Simulation summary

[HSE06] wurtzite AlN (P63mc), Zr on Al's site next to interstitial H, charge -1, spin 1/2, about Cs symmetry, nucleus: Al with 4 N at 1.83 to 1.91 Å, 5.31 Å from the atom with the most spin (remark: the isotropic part lacks core polarization): principal ²⁷Al hyperfine coupling of smallest magnitude = 18.1 MHz, ²⁷Al principal hyperfine constant Aii (middle in magnitude) = 18.1 MHz, largest-magnitude principal component of A(²⁷Al) = 20.9 MHz
[HSE06] theta-Al₂O₃ (C2/m), Hf on the Al site adjacent to Si on the Al site (Hf_Al–Si_Al), charge -1, spin 1/2, on the Al site with 4 O at a mean 1.77 Å and the Al site with 6 O at a mean 1.93 Å, about Cs symmetry, nucleus: Al with 6 O at 1.82 to 2.03 Å, 4.59 Å from the atom with the most spin (remark: the isotropic part lacks core polarization): principal ²⁷Al hyperfine coupling of smallest magnitude = 40.1 MHz, ²⁷Al principal hyperfine constant Aii (middle in magnitude) = 40.3 MHz, largest-magnitude principal component of A(²⁷Al) = 46.0 MHz